DFT results

crystal & symmetry & case & method & remark & result \\
\hline
Ti$_2$Mo$_3$Si$_4$ & P2$_1$/c, No. 14 & germanium atom occupying a silicon lattice site (next to 4 Mo, 1 Si and 4 Ti), 1 in 16 & hybrid DFT (HSE06) & - & density of states within about 0.4 eV of the Fermi energy 0.495 states/eV per atom \\
ZrRuRhGa & F-43m & - & hybrid DFT (HSE06) & - & density of states within about 0.4 eV of the Fermi energy 0.078 states/eV per atom \\
Ga$_3$BN$_2$P$_2$ & P3m1, No. 156 & neutral gallium vacancy (site 2 of 3), 32-atom cell & DFT-PBEsol & - & density of states within about 0.4 eV of the Fermi energy 0.138 states/eV per atom \\
Ba6Ga5N & R-3c & Cd substituting for Ga (4-fold site), 1 in 10 & DFT (r2SCAN) & - & density of states within about 0.4 eV of the Fermi energy 0.457 states/eV per atom \\
NbMoN$_2$ & Pmma, No. 51 & neutral nitrogen vacancy (next to 2 Mo and 4 Nb), 32-atom cell & DFT-PBEsol & - & density of states within about 0.4 eV of the Fermi energy 0.420 states/eV per atom \\
Ti$_8$Ta$_4$CoNi$_3$ & I4/mmm, No. 139 & - & DFT (r2SCAN) & - & density of states within about 0.4 eV of the Fermi energy 0.945 states/eV per atom; enthalpy of mixing ΔH$_{mix}$ from the P4/mmm end members Ti$_2$TaNi and Ti$_2$TaCo 3.208 meV/atom \\
BaNiRuGe$_2$ & I$\bar{4}$m2, No. 119 & - & hybrid DFT (HSE06) & - & density of states within about 0.4 eV of the Fermi energy 0.247 states/eV per atom \\
Ta$_3$Sn & Pm$\bar{3}$n, No. 223 & molybdenum atom occupying a tin lattice site, 1 in 8 & DFT-PBEsol & - & density of states within about 0.4 eV of the Fermi energy 0.916 states/eV per atom \\
LaN2 & I4/mmm & C substituting for N, 2.5% C & DFT-PBEsol & - & density of states within about 0.4 eV of the Fermi energy 0.558 states/eV per atom \\
Fe$_3$Ge & Pm$\bar{3}$m, No. 221 & cadmium atom occupying a germanium lattice site, 1 in 8 & DFT (LDA) & - & density of states within about 0.4 eV of the Fermi energy 0.986 states/eV per atom; spin polarisation of the electronic states near the Fermi level -48.18 %; total spin moment per cell 51.01 μB; largest on-site spin moment 2.143 μB \\
Pd$_7$SnP$_2$ & Fmmm, No. 69 & gold atom occupying a palladium lattice site (12-fold site), 1 in 21 & WC & - & density of states within about 0.4 eV of the Fermi energy 0.451 states/eV per atom \\
Mo3B2 & P4/mbm & Mg substituting for Mo (12-fold site), 1 in 18 & DFT-PBEsol & - & density of states within about 0.4 eV of the Fermi energy 0.489 states/eV per atom \\
Pt$_2$Ni$_3$CuAl$_6$ & Amm2, No. 38 & - & hybrid DFT (HSE06) & - & density of states within about 0.4 eV of the Fermi energy 0.235 states/eV per atom \\
ordered Sr$_{0.75}$Ca$_{0.25}$FeO$_3$ & Amm2, No. 38 & potassium atom occupying a strontium lattice site (site 3 of 3), 1 in 6 & DFT (r2SCAN) & - & density of states within about 0.4 eV of the Fermi energy 0.162 states/eV per atom; spin polarisation of the electronic states near the Fermi level -3.87 %; largest on-site spin moment 3.195 μB \\
Au3Ag7Sn & P3m1 & neutral Ag-on-Au antisite, 33-atom cell & DFT (r2SCAN) & - & density of states within about 0.4 eV of the Fermi energy 0.277 states/eV per atom \\
MgSc$_4$Zr & P4/mmm, No. 123 & lutetium atom occupying a scandium lattice site (next to 8 Sc and 4 Zr), 1 in 16 & DFT (r2SCAN) & - & density of states within about 0.4 eV of the Fermi energy 1.359 states/eV per atom \\
ordered MgHf$_{0.5}$Ti$_{0.5}$PN & P$\bar{1}$, No. 2 & - & DFT-PBEsol & - & density of states within about 0.4 eV of the Fermi energy 0.129 states/eV per atom; enthalpy of mixing ΔH$_{mix}$ from the P$\bar{1}$ end members Mg$_2$HfTiN$_4$ and Mg$_2$HfTiP$_4$ 415.5 meV/atom \\
Sr$_2$Au$_5$Al$_5$ & Pmmm, No. 47 & - & r²SCAN-L & - & density of states within about 0.4 eV of the Fermi energy 0.376 states/eV per atom \\
PuIn$_3$ & Pm$\bar{3}$m, No. 221 & - & DFT-PBEsol & - & density of states within about 0.4 eV of the Fermi energy 1.558 states/eV per atom; largest on-site spin moment 5.210 μB \\
Sr$_2$Pt$_3$ZnGe$_4$ & P$\bar{4}$m2, No. 115 & - & DFT-PBEsol & - & density of states within about 0.4 eV of the Fermi energy 0.425 states/eV per atom \\
Sc2Se & P-3m1 & neutral Se vacancy, 27-atom cell & r²SCAN+SOC & - & density of states within about 0.4 eV of the Fermi energy 1.145 states/eV per atom \\
Ti$_2$V$_3$Ir & R$\bar{3}$m, No. 166 & - & BEEF-vdW & - & density of states within about 0.4 eV of the Fermi energy 0.825 states/eV per atom \\
MgAu$_8$Al$_2$ & P$\bar{1}$, No. 2 & - & DFT (r2SCAN) & - & density of states within about 0.4 eV of the Fermi energy 0.233 states/eV per atom \\
CaNi$_3$Si$_2$ & P6/mmm, No. 191 & - & DFT (LDA) & - & density of states within about 0.4 eV of the Fermi energy 0.559 states/eV per atom \\
PtNiCuAl$_3$ & P3m1, No. 156 & neutral aluminum vacancy (next to 6 Al, 3 Cu, 2 Ni and 3 Pt), 36-atom cell & r²SCAN-L & - & density of states within about 0.4 eV of the Fermi energy 0.256 states/eV per atom \\
Hf3TiMo8 & P-4m2 & - & DFT-PBEsol & - & density of states within about 0.4 eV of the Fermi energy 0.615 states/eV per atom \\
Ca$_2$Mg$_3$La & P4/mmm, No. 123 & neutral magnesium on the lanthanum site, 72-atom cell & r²SCAN+D3(BJ) & - & density of states within about 0.4 eV of the Fermi energy 0.853 states/eV per atom \\
TiWRu$_3$Co$_3$ & P$\bar{4}$m2, No. 115 & neutral cobalt on the ruthenium site (next to 6 Co, 2 Ru, 2 Ti and 2 W), 32-atom cell & DFT-PBEsol & - & density of states within about 0.4 eV of the Fermi energy 1.117 states/eV per atom \\
La3Cu4In4 & I-43m & - & DFT (r2SCAN) & - & density of states within about 0.4 eV of the Fermi energy 0.439 states/eV per atom \\
Sc$_3$Te$_4$ & Pbam, No. 55 & neutral scandium vacancy (site 2 of 2), 28-atom cell & MS0 & - & density of states within about 0.4 eV of the Fermi energy 0.146 states/eV per atom \\
CaCo$_2$Ga$_3$ & Cmcm, No. 63 & lithium atom occupying a gallium lattice site (9-fold site), 1 in 12 & hybrid DFT (HSE06) & - & density of states within about 0.4 eV of the Fermi energy 0.416 states/eV per atom \\
Mg$_2$Fe$_3$P & R$\bar{3}$m, No. 166 & neutral magnesium on the iron site, 24-atom cell & DFT (r2SCAN) & not the ground state & density of states within about 0.4 eV of the Fermi energy 0.601 states/eV per atom; spin polarisation of the electronic states near the Fermi level -34.05 %; total spin moment per cell 22.53 μB; largest on-site spin moment 2.444 μB \\